Simulation summary

r2SCAN run on cubic AlAs (F-43m), substitutional Si on the As sublattice at an anti-phase boundary on (110), with an in-plane translation away from the ideal structure, q = -1 finished: distance between silicon and its closest atom, for Si on the site nearest the fault plane = 2.403 Å, shortest interatomic distance to Si at a site far from the fault = 2.4 Å
r2SCAN run on cubic GaAs (F-43m), silicon on the gallium sublattice at the As-core 30° Shockley partial dislocation, Burgers vector 1/6⟨112⟩, line along ⟨110⟩, glide plane (111), core structure: glide set, with its core atoms paired along the line, one defect per 16.0 Å of line finished: nearest-neighbor distance of Si in bulk, q = +1 = 2.4 Å, q_Löwdin(Si), bulk, defect charge +1 = 0.38 e
r2SCAN run on Zr (P63/mmc), Si on Zr's site at the I2 stacking fault on (0001) finished: distance between silicon and its closest atom, for Si on the site nearest the fault plane = 3.061 Å, shortest interatomic distance to Si at a site far from the fault = 3.059 Å, relaxation volume at a bulk-like site far from the fault plane = -14.3 Å³